Calculated properties

Formula  Case  Method  Remark  Result
Si28B6P4O75 model of BPSG with three B and two P for every 14 Si  reaction P-O + HCl → P-Cl + H-O of one molecule with one P-O bond, at one 1.57 Å bond picked as typical, with the attacked P bonded to 4 O, and the leaving O to 1 P and 1 Si at an angle of 123° to the bond, with the molecule beside it, before it reacts  r²SCAN+rVV10  the glass is a bond-switching model  P–O distance for the scissile bond (attacked to departing atom) 1.56 Å; distance from the molecule-derived Cl to the attacked P site 4.03 Å; distance of the transferred hydrogen atom from the molecule's chlorine atom 1.34 Å; leaving O–transferred H separation 3.58 Å
PSG with a 1:8 P:Si atomic ratio (modeled as Si32P4O74)  reaction P-O + CH3OH → P-OCH3 + H-O of one molecule with one P-O bond, at one 1.58 Å bond picked for a low transition state, with the attacked P bonded to 4 O, and the leaving O to 1 P and 1 Si at an angle of 137° to the bond, in the product  r²SCAN+rVV10  the glass is a bond-switching model  P–O distance for the scissile bond (attacked to departing atom) 3.19 Å; distance from the molecule-derived O to the attacked P site 1.56 Å; distance of the transferred hydrogen atom from the molecule's oxygen atom 3.76 Å; leaving O–transferred H separation 0.99 Å